r²SCAN predicts that BaSr2MoSe6 (space group I4/mcm) has a calculated least direct gap of 0.45 eV.
r²SCAN predicts that HfSi2N4 (space group P21) has a calculated least direct gap of 3.28 eV.
HSE predicts that monoclinic MgBaNa₂I₆ (space group Pc) has a calculated least direct gap of 4.37 eV and a calculated band gap with spin-orbit coupling of 4.05 eV.
HSE gives cubic Cs₃OI (space group Pm3̄m) a calculated least direct gap of 1.56 eV.
HSE predicts that monoclinic sodium metazirconate (space group C2/c) has a calculated least direct gap of 6.31 eV, a density of 4.11 g/cm³ and an energy above competing phases of -145 meV/atom. In experiments on Na2ZrO3 (hexagonal), the density is 4 g/cm³.
r²SCANh predicts that tetragonal Cu₂BaS₂ (space group I4₁/amd) has a calculated least direct gap of 2.52 eV, a density of 4.36 g/cm³ and an energy above competing phases of 38 meV/atom. As measured, Cu2BaS2 (α, Pnma) has a band gap of 2.3 eV.
HSE gives Ba3P2F4 (space group C2221) a calculated least direct gap of 1.32 eV and a calculated band gap with spin-orbit coupling of 1.32 eV.
r²SCAN+rVV10 predicts that tetragonal ordered ZnTe₀.₅S₀.₅ (space group P4₁2₁2) has a calculated least direct gap of 2.29 eV.
r²SCAN+U+rVV10 gives orthorhombic cobalt(III) oxyfluoride (space group Pmmn) a calculated least direct gap of 2.05 eV.
HSE gives orthorhombic Ba₂GeTe₂Se₂ (space group Pnma) a calculated least direct gap of 1.82 eV.
HSE predicts that Y2BC2H (space group Pnma) has a calculated least direct gap of 0.91 eV.
HSE gives cubic PbGeTe₂ (space group Fd3̄m) a calculated least direct gap of 0.85 eV.
HSE gives rhombohedral scandium orthoaluminate (space group R3c) a calculated least direct gap of 6.80 eV.
HSE predicts that monoclinic germanium(IV) nitride (space group Cm) has a calculated least direct gap of 1.90 eV and a calculated band gap with spin-orbit coupling of 1.49 eV.
HSE predicts that triclinic MoMn₂O₆ (space group P1̄) has a calculated least direct gap of 2.90 eV and a density of 4.04 g/cm³.
HSE gives tetragonal HgCsF₂ (space group P4/nmm) a calculated least direct gap of 1.54 eV.